According to r²SCAN+rVV10, wurtzite Al0.75Sc0.25N in which Mg replaces 4.17% of the cations and O replaces 4.17% of the anions (zero external stress, random alloy modelled by one Al34Sc12Mg2N46O2 SQS) has a mean Bader charge of Al of 2.50 e, a mean Bader charge of Sc of 1.89 e, a mean Bader charge of Mg of 1.70 e, a mean Bader charge of N of -2.34 e and a mean Bader charge of O of -1.64 e. According to r²SCAN+rVV10, layered hexagonal AlN alloyed with Cr (16.7% of the cation sublattice), flat layers imposed (zero external stress, random alloy modelled by one Al40Cr8N48 SQS) (remark: an electronic state is unsure) has a mean Bader charge of Al of 2.53 e, a mean Bader charge of Cr of 1.59 e and a mean Bader charge of N of -2.37 e. According to r²SCAN+rVV10, wurtzite Al0.67Sc0.33N in which Ti replaces 2.08% of the cations and C replaces 2.08% of the anions (zero external stress, random alloy modelled by one Al31Sc16TiCN47 SQS) has a mean Bader charge of Al of 2.49 e, a mean Bader charge of Sc of 1.88 e, a mean Bader charge of Ti of 1.91 e, a mean Bader charge of N of -2.28 e and a mean Bader charge of C of -2.21 e. According to r²SCAN+rVV10, rock salt AlN with Zr on 12.5% of the cation sites and compensating vacancies on 4.17% of the cation sites (stress-free, one quasi-random Al40Zr6N48 cell) has a mean Bader charge of Al of 2.53 e, a mean Bader charge of Zr of 2.37 e and a mean Bader charge of N of -2.41 e. At the r²SCAN+rVV10 level, polar orthorhombic (Pca2_1) HfO2, Al on 6.25% of cation sites, Sc on 6.25% of cation sites, compensating O vacancies on 3.12% of O sites (zero external stress, random alloy modelled by one Hf28Al2Sc2O62 SQS) shows a mean Bader charge of Al of 2.59 e, a mean Bader charge of Hf of 2.73 e, a mean Bader charge of Sc of 2.13 e and a mean Bader charge of O of -1.38 e. At the r²SCAN+rVV10 level, wurtzite AlN doped with 50% Lu on the cation sites (zero external stress, random alloy modelled by one Al24Lu24N48 SQS) shows a mean Bader charge of Al of 2.48 e, a mean Bader charge of Lu of 1.92 e and a mean Bader charge of N of -2.20 e. According to r²SCAN+rVV10, layered hexagonal AlN alloyed with Er (50% of the cation sublattice), flat layers imposed (zero external stress, random alloy modelled by one Al24Er24N48 SQS) has a mean Bader charge of Al of 2.48 e, a mean Bader charge of Er of 1.90 e and a mean Bader charge of N of -2.19 e. At the r²SCAN+rVV10 level, tetragonal (P42/nmc) Hf0.5Zr0.5O2 with Al on 12.5% of the cation sites, Ti on 6.25% of the cation sites and compensating vacancies on 3.12% of the O sites (stress-free, one quasi-random Hf13Zr13Al4Ti2O62 cell) shows a mean Bader charge of Al of 2.59 e, a mean Bader charge of Hf of 2.73 e, a mean Bader charge of Zr of 2.68 e, a mean Bader charge of Ti of 2.32 e and a mean Bader charge of O of -1.38 e. According to r²SCAN+rVV10, wurtzite AlN in which Hf replaces 4.17% of the cations and C replaces 4.17% of the anions (zero external stress, random alloy modelled by one Al46Hf2C2N46 SQS) has a mean Bader charge of Al of 2.50 e, a mean Bader charge of Hf of 2.36 e, a mean Bader charge of N of -2.47 e and a mean Bader charge of C of -3.03 e. According to r²SCAN+rVV10, layered hexagonal AlN alloyed with La (8.33% of the cation sublattice), flat layers imposed (-3% biaxial strain relative to the wurtzite phase's (0001) plane, one Al44La4N48 SQS cell) has a mean Bader charge of Al of 2.49 e, a mean Bader charge of La of 1.79 e and a mean Bader charge of N of -2.44 e. According to r²SCAN+rVV10, Ca and Hf co-doped wurtzite AlN (8.33% and 8.33% of cation sites, respectively) ((0001) film, ε_xx = ε_yy = -1%, single SQS cell (Al40Ca4Hf4N48)) has a mean Bader charge of Al of 2.49 e, a mean Bader charge of Ca of 1.43 e, a mean Bader charge of Hf of 2.33 e and a mean Bader charge of N of -2.39 e. According to r²SCAN+rVV10, wurtzite AlN doped with 16.7% La on the cation sites ((0001) film, ε_xx = ε_yy = +3%, single SQS cell (Al40La8N48)) has a mean Bader charge of Al of 2.48 e, a mean Bader charge of La of 1.83 e and a mean Bader charge of N of -2.37 e. According to r²SCAN+rVV10, layered hexagonal AlN alloyed with Sc (8.33% of the cation sublattice), flat layers imposed (+2% biaxial strain relative to the wurtzite phase's (0001) plane, one Al44Sc4N48 SQS cell) has a mean Bader charge of Al of 2.53 e, a mean Bader charge of Sc of 1.86 e and a mean Bader charge of N of -2.47 e. At the r²SCAN+rVV10 level, Zn and Si co-doped wurtzite AlN (16.7% and 16.7% of cation sites, respectively) ((0001) film, ε_xx = ε_yy = +1%, single SQS cell (Al32Zn8Si8N48)) shows a mean Bader charge of Al of 2.50 e, a mean Bader charge of Zn of 1.11 e, a mean Bader charge of Si of 3.14 e and a mean Bader charge of N of -2.37 e. At the r²SCAN+rVV10 level, wurtzite Al0.67Sc0.33N doped with 8.33% B on the cation sites ((0001) film, ε_xx = ε_yy = +3%, single SQS cell (Al28Sc16B4N48)) shows a mean Bader charge of Al of 2.49 e, a mean Bader charge of Sc of 1.90 e, a mean Bader charge of B of 2.24 e and a mean Bader charge of N of -2.27 e. At the r²SCAN+rVV10 level, wurtzite Al0.75Sc0.25N doped with 16.7% Y on the cation sites ((0001) film, ε_xx = ε_yy = 0%, single SQS cell (Al28Sc12Y8N48)) shows a mean Bader charge of Al of 2.49 e, a mean Bader charge of Y of 1.97 e, a mean Bader charge of Sc of 1.88 e and a mean Bader charge of N of -2.25 e. According to r²SCAN+rVV10, wurtzite AlN with an Y cation site fraction of 16.7% and every dopant column along c fully occupied (σ = 0, Al40Y8N48 supercell) has a mean Bader charge of Al of 2.49 e, a mean Bader charge of Y of 1.99 e and a mean Bader charge of N of -2.41 e. At the r²SCAN+rVV10 level, Be and Sn co-doped wurtzite AlN (8.33% and 8.33% of cation sites, respectively) (zero external stress, random alloy modelled by one Al40Be4Sn4N48 SQS) shows a mean Bader charge of Al of 2.50 e, a mean Bader charge of Be of 1.73 e, a mean Bader charge of Sn of 2.04 e and a mean Bader charge of N of -2.40 e. At the r²SCAN+rVV10 level, wurtzite Al0.67Sc0.33N with La on 16.7% of the cation sites ((0001) film at 0% biaxial strain, one quasi-random Al24Sc16La8N48 cell) shows a mean Bader charge of Al of 2.48 e, a mean Bader charge of Sc of 1.87 e, a mean Bader charge of La of 1.81 e and a mean Bader charge of N of -2.16 e. According to r²SCAN+rVV10, Pca2_1 ZrO2:Al with 6.25% Al on the cation sublattice and 1.56% compensating plus 3.12% uncompensated V_O on the O sublattice (zero external stress, random alloy modelled by one Zr30Al2O61 SQS) has a mean Bader charge of Al of 2.59 e, a mean Bader charge of Zr of 2.61 e and a mean Bader charge of O of -1.37 e. According to r²SCAN+rVV10, Mg and Si co-doped wurtzite AlN (8.33% and 8.33% of cation sites, respectively) (zero external stress, random alloy modelled by one Al40Mg4Si4N48 SQS) has a mean Bader charge of Al of 2.50 e, a mean Bader charge of Mg of 1.69 e, a mean Bader charge of Si of 3.14 e and a mean Bader charge of N of -2.49 e. According to r²SCAN+rVV10, Mg and Si co-doped wurtzite AlN (8.33% and 8.33% of cation sites, respectively) ((0001) film, ε_xx = ε_yy = -1%, single SQS cell (Al40Mg4Si4N48)) has a mean Bader charge of Al of 2.50 e, a mean Bader charge of Mg of 1.69 e, a mean Bader charge of Si of 3.15 e and a mean Bader charge of N of -2.49 e. According to r²SCAN+rVV10, wurtzite Al0.67Sc0.33N doped with 8.33% Ga on the cation sites ((0001) film, ε_xx = ε_yy = +1%, single SQS cell (Al28Sc16Ga4N48)) has a mean Bader charge of Al of 2.49 e, a mean Bader charge of Sc of 1.89 e, a mean Bader charge of Ga of 1.63 e and a mean Bader charge of N of -2.22 e. At the r²SCAN+rVV10 level, layered hexagonal AlN alloyed with Sc (50% of the cation sublattice), flat layers imposed (+2% biaxial strain relative to the wurtzite phase's (0001) plane, one Al24Sc24N48 SQS cell) shows a mean Bader charge of Al of 2.51 e, a mean Bader charge of Sc of 1.87 e and a mean Bader charge of N of -2.19 e.